With r2SCAN+SOC, we obtain for MgHf<sub>2</sub>C (11-20) [No. 166] (9.8 Å thick film) (remark: doubtful: it includes the strain energy of another functional's geometry) a surface energy of 2.20 J/m².

Calculations on HfV<sub>3</sub>C<sub>4</sub> (11-20) [No. 166] (7.5 Å thick film) with r²SCAN yield a surface energy of 3.10 J/m².

With r²SCAN, we obtain for MgHf<sub>2</sub>S<sub>4</sub> (001) [No. 12] (11.0 Å thick film) a surface energy of 1.75 J/m².

With PET-OMat-S (machine-learned potential), we obtain for AgH<sub>3</sub>NBr (010) [No. 11] (5.9 Å thick film) a surface energy of 0.08 J/m².

With r2SCAN+rVV10, we obtain for YRhPO (100) [No. 129] (7.8 Å thick film) (remark: doubtful: it includes the strain energy of another functional's geometry) a surface energy of 1.49 J/m².

Calculations on BaCuCrTe<sub>3</sub> (010) [No. 11] (8.4 Å thick film) with r²SCAN yield a surface energy of 0.47 J/m².

Calculations on MgLa<sub>3</sub>Al<sub>2</sub> (110) [No. 123] (7.9 Å thick film) with mBEEF (remark: doubtful: it includes the strain energy of another functional's geometry) yield a surface energy of 0.84 J/m².

Calculations on Li<sub>3</sub>Tl<sub>2</sub>Br<sub>5</sub> (010) [No. 12] (8.3 Å thick film) with GGA-PBEsol yield a surface energy of 0.19 J/m².